DFT results

Task: estimate the HSE result for the (101̄0) face of AuCu₅ [P6̄2m] (d_slab = 3.9 Å).
Answer: calculated band gap 0.00 eV

Q: What does optB88-vdW give for the (101̄1) face of Ru₂Pt₃ [R3̄m] (d_slab = 7.0 Å)?
A: The DOS near EF (about ±0.2 eV) is 1.284 states/eV per atom.

Q: What does WC give for a substitutional niobium impurity at the molybdenum site (Nb(Mo)) in MoNi₅ [F4̄3m] (1/4 substitution) (remark: doubtful: it includes the strain energy of another functional's geometry)?
A: The substitution energy E_sub is -1.41 eV.

Q: What does r2SCAN+D4 give for the (010) face of ordered ZnSe₀.₅Te₀.₅ [Cm] (d_slab = 8.3 Å) (remark: doubtful: it includes the strain energy of another functional's geometry)?
A: The γ_surf is 0.43 J m-2.

Q: What does HSE give for CsCd₄PAs₂ [P4/mmm]?
A: The calculated band gap is 0.96 eV.

Q: What does vdW-DF2 give for the (010) surface of InBNP [Cm] (7.5 Å film)?
A: The VBM depth below vacuum is 4.98 eV.

Q: What does SOGGA give for the (001) face of FeCo₂ [C2/m] (d_slab = 11.9 Å) (remark: doubtful: it includes the strain energy of another functional's geometry)?
A: The γ_surf is 3.17 J m-2.

Task: estimate the DFT-LDA result for Lu substituting for Y in CaY2Al9 [R-3m] (1 in 8) (remark: doubtful: it includes the strain energy of another functional's geometry).
Answer: substitution energy E_sub 0.21 eV